First-principles data

Formula & Symmetry & System & Theory & Remark & Result \\
\hline
La$_{2}$FeSn & R3m & - & DFT-PBEsol & not the ground state & mean density of states in a window of roughly ±0.2 eV centred on E$_{F}$ 1.192 states/eV per atom; average v$_{F}$ 1.721 10⁵ m/s; spin polarization near E$_{F}$ -28.34 %; maximum site-projected spin moment 1.508 Bohr magnetons \\
YPd$_{5}$Ga & P4/mmm & keeping the YPd$_{5}$Si lattice & DFT-r2SCAN & - & mean density of states in a window of roughly ±0.2 eV centred on E$_{F}$ 0.321 states/eV per atom \\
Zr$_{2}$CN & Pnnm & - & GAM & - & mean density of states in a window of roughly ±0.2 eV centred on E$_{F}$ 0.422 states/eV per atom \\
Ag$_{4}$AuSn & C2 & - & r²SCAN+SOC & - & mean density of states in a window of roughly ±0.2 eV centred on E$_{F}$ 0.246 states/eV per atom \\
ordered NbAs$_{0.5}$P$_{0.5}$ & R3m & keeping the Hf$_{2}$AsP lattice & DFT-HSE06 & - & mean density of states in a window of roughly ±0.2 eV centred on E$_{F}$ 0.732 states/eV per atom; average v$_{F}$ 4.926 10⁵ m/s \\
NbPd2Al3 & P4/mmm & - & DFT-r2SCAN & - & mean density of states in a window of roughly ±0.2 eV centred on E$_{F}$ 0.302 states/eV per atom; ħω_p (directional average) 5.003 eV; ab-plane unscreened plasma frequency 4.883 eV; c-axis Drude plasma frequency 5.236 eV; ρ$_{0λ}$ averaged over transport directions 14.22 10⁻¹⁶ Ω m²; basal-plane resistivity scaling figure of merit (ρ$_{0λ}$) 14.77 10⁻¹⁶ Ω m² \\
HfIrAuIn & F-43m & on the lattice of HfIrCuIn & AM05 & - & mean density of states in a window of roughly ±0.2 eV centred on E$_{F}$ 0.510 states/eV per atom; average v$_{F}$ 5.423 10⁵ m/s \\
CoInSi & P2$_{1}$/m & biaxial ε$_{∥}$ = +1%, (010) plane & r²SCAN+rVV10 & - & mean density of states in a window of roughly ±0.2 eV centred on E$_{F}$ 0.517 states/eV per atom; E$_{strained}$ − E$_{unstrained}$ 2.125 meV/atom; avg. in-plane stress (+ = tension) 2.239 GPa \\
Cr3Si-type Mo$_{3}$Sn & - & biaxial ε$_{∥}$ = +0.8%, (110) plane & DFT-HSE06 & - & mean density of states in a window of roughly ±0.2 eV centred on E$_{F}$ 0.485 states/eV per atom; E$_{strained}$ − E$_{unstrained}$ 2.650 meV/atom; avg. in-plane stress (+ = tension) 3.275 GPa \\
Mo3As & Pm-3n & on the lattice of Nb3As & DFT-r2SCAN & doubtful & mean density of states in a window of roughly ±0.2 eV centred on E$_{F}$ 0.758 states/eV per atom \\
Ca$_{3}$ZnAl$_{3}$Ga$_{2}$ & P$\bar{6}$2m & - & optB88-vdW & - & mean density of states in a window of roughly ±0.2 eV centred on E$_{F}$ 0.408 states/eV per atom \\
Zn$_{2}$SnPbSb$_{4}$ & I$\bar{4}$ & pressurized to 6 GPa & optPBE-vdW & - & mean density of states in a window of roughly ±0.2 eV centred on E$_{F}$ 0.077 states/eV per atom \\